Simulation summary

r2SCAN+rVV10 gives Fd-3m La2Zr2O7(110) on F-43m GaP(110) a separation work of 0.893 J m⁻², a shortest nearest-neighbour distance across the interface of 1.92 Å and an interfacial dipole of -1.74 eV.
r2SCAN+rVV10 with HSE06 band edges gives InGaSb2(100) [zincblende (110)] contacted by ZrGe2(010) (remark: this method failed a lab check: a barrier's change between two metals on one substrate) an Ec − EF at the interface of 0.0102 eV and an EF − Ev at the interface of 0.102 eV.
DFT (r2SCAN) gives Mn3CoSi4 (R3) an E_form of -0.3 eV/atom.
r2SCAN+rVV10 with HSE06 band edges predicts that monolayer GaSe on Pb(110) (remark: this method failed a lab check: a barrier's change between two contacts, against spectra) has an Ec − EF at the interface of 0.592 eV and an EF − Ev at the interface of 2.40 eV.